Formula  Space group  Case  Functional  Remark  Result
Ta2CoAl3  P63/mmc, No. 194  -  PBEsol+SOC  -  calculated E_gap 0.00 eV
NaSmSe2  R-3m  -  optPBE-vdW  doubtful: it includes the strain energy of another functional's geometry  enthalpy of formation -1.61 eV/atom
In2GaBP4  Pm, No. 6  arsenic atom occupying a phosphorus lattice site (AsP) (site 4 of 4), 1-in-16 replacement  GLLB-SC  -  calculated largest eigenvalue gap in the neighborhood of the Fermi level 0.692 eV; calculated ε(lowest unoccupied) − ε(highest occupied) 0.692 eV
Fe3O4  Cmcm  Si substituting for Fe (site 1 of 2), 1 in 18  DFT-r2SCAN  not the ground state; doubtful: the cells may differ in a second way, such as a distortion that only some of them made, so their differences needn't come from the stated change  unit-cell parameter a 2.928 Å; unit-cell edge length b 9.702 Å; c-axis lattice parameter 9.724 Å; mean dopant–neighbour distance over the 6 closest atoms 1.819 Å; volumetric strain based on volume per atom 0.648 %
Sc4Ge2N  I4/mmm, No. 139  carbon atom occupying a nitrogen lattice site (CN), 1-in-5 replacement  r2SCAN+SOC  -  mean density of states in a window of roughly ±0.4 eV centred on EF 0.607 states/eV per atom
NaSeAsS  Cc  neutral O interstitial, 32-atom cell, from the pure elements  DFT-r2SCAN  -  defect formation enthalpy ΔHf -0.68 eV
Cd3Hg2SeS4  Imm2, No. 44  -  Stillinger-Weber (force field)  -  bulk modulus B 62 GPa
CoNiCu2 (11-20)  P-6m2, No. 187  4.9 Å slab  PBEsol+DMFT  -  calculated E_gap 0.00 eV
Mn4Co8Sn3Pb  Pm-3m  -  r2SCAN+rVV10  -  mean density of states in a window of roughly ±0.4 eV centred on EF 0.569 states/eV per atom; electron spin polarization in an energy window around EF -3.11 %; highest spin moment of any atom 3.486 Bohr magnetons; energy relative to the composition-weighted average of MnCo2Sn and MnCo2Pb in their Fm-3m forms 1.372 meV atom⁻¹
Cu2ZnAl2  Pmmn, No. 59  -  TM  -  mean density of states in a window of roughly ±0.2 eV centred on EF 0.234 states/eV per atom
MgTaRuIr  F-43m, No. 216  -  HISS  -  calculated direct band gap 0.826 eV
Cd2HgO3  R-3m  Tl substituting for Cd, 1 in 8  r2SCAN+SOC  doubtful: it includes the strain energy of another functional's geometry  substitution energy E_sub 1.42 eV
Ni8In2Bi  P4/mmm, No. 123  platinum atom occupying a nickel lattice site (PtNi) (site 2 of 3), 1-in-32 replacement  DFT-r2SCAN  -  substitution energy E_sub -0.55 eV
Nb2Pd9Bi  P4/mmm, No. 123  neutral vacancy on the palladium sublattice (VPd) (site 4 of 4), vs. pure elements, 24 atoms/cell  DFT-r2SCAN  -  defect formation enthalpy ΔHf 1.36 eV
MgFeF4  C2/c, No. 15  -  PET-OMat-S (machine-learned potential)  -  atomic volume 11.7 Å^3/atom
BaCuNiP4  I-4m2, No. 119  -  PBEsol+DMFT  -  largest long-lived d-shell local moment in the paramagnetic state 0.041 Bohr magnetons; maximum instantaneous local moment of a d shell 0.957 Bohr magnetons; quasiparticle mass enhancement factor m*/mb 1.093
In2Ga2Se3Te  -  neutral vacancy on the selenium sublattice (VSe) (site 2 of 3) in a sheet, 32-atom simulation cell  vdW-DF2  doubtful  ionization potential 5.79 eV
Mg2Pb3S3Se2 (11-20)  R3m, No. 160  8.1 Å slab  AM05  doubtful: the cells may differ in a second way, such as a distortion that only some of them made, so their differences needn't come from the stated change  CBM depth below vacuum 3.06 eV
TiCoSi4  R-3m, No. 166  -  DFT-HSE06  doubtful: it includes the strain energy of another functional's geometry  enthalpy of formation -0.35 eV/atom
BaRh4Sn6 (0 0 1)  I-42m, No. 121  4.8 Å slab  DFT-r2SCAN  -  mean density of states in a window of roughly ±0.2 eV centred on EF 0.529 states/eV per atom
RbMgMnCl6 (1 0 0)  C2, No. 5  9.8 Å slab  HSEsol  -  calculated E_gap 1.78 eV
Y2Sc2CSb2  I4/mmm  -  DFT-r2SCAN  -  unit-cell parameter a 4.490 Å; c-axis lattice parameter 15.69 Å
In5Ga3As8  P3m1, No. 156  -  DFT-HSE06  -  calculated largest eigenvalue gap in the neighborhood of the Fermi level 0.469 eV; calculated ε(lowest unoccupied) − ε(highest occupied) 0.469 eV
LaYFe2CGe2  Cm, No. 8  neutral hydrogen in an interstitial position (H_i), 28-atom simulation cell  DFT-PBEsol  -  mean density of states in a window of roughly ±0.4 eV centred on EF 0.559 states/eV per atom
K2NiF4-type Ca2SiO4  I4/mmm, No. 139  platinum atom occupying a calcium lattice site (PtCa), 1-in-10 replacement  DFT-HSE06  doubtful  calculated largest eigenvalue gap in the neighborhood of the Fermi level 2.569 eV
La2HfZrPt2  Ibam  (001) surface, 9.3 Å film  HISS  doubtful: it includes the strain energy of another functional's geometry  surface energy 1.43 J/m^2
WAs2  C2/m, No. 12  -  OFR2  -  mean density of states in a window of roughly ±0.4 eV centred on EF 0.406 states/eV per atom
La2NiAu3Ge4  P-4m2, No. 115  -  DFT-r2SCAN  -  unit-cell parameter a 4.366 Å; c-axis lattice parameter 10.59 Å
Bi2Se2Te  -  sheet  BLYP  doubtful  ionization potential 5.12 eV
Rh2Pd  P-3m1, No. 164  -  DFT-r2SCAN  -  mean density of states in a window of roughly ±0.4 eV centred on EF 1.535 states/eV per atom
hexagonal Ta2N (10-11)  P-31m, No. 162  10.0 Å slab  DFT-r2SCAN  -  avg. NN distance rNN 2.093 Å; z_max − z_min of the slab's atomic positions 9.111 Å; min. internuclear distance 2.033 Å
La2Ir4InAs3  P-4m2, No. 115  neutral vacancy on the arsenic sublattice (VAs) (5-fold site), 30-atom simulation cell  DFT-r2SCAN  -  mean density of states in a window of roughly ±0.4 eV centred on EF 0.405 states/eV per atom